First-principles data

Formula; Space group; System; Theory; Remark; Surface energy [J/m2]; expt.
Ag-Al compound Ag₃Al; No. 59; (100) surface, 6.9 Å thick layer; DFT-r2SCAN; -; 0.97; -
FeB-type lanthanum monosilicide(010); No. 62; 4.0 Å thick layer; WC; doubtful: it includes the strain energy of another functional's geometry; 1.09; -
rocksalt zirconium monocarbide(001); -; 9.3 Å thick layer; DFT-r2SCAN; -; 1.73; ZrC (Fm-3m): mean surface energy = 0.9 J/m²
zinc-blende AlAs; F-43m; (110) surface, 18.1 Å film; DFT-PBE; doubtful: it includes the strain energy of another functional's geometry; 0.75; -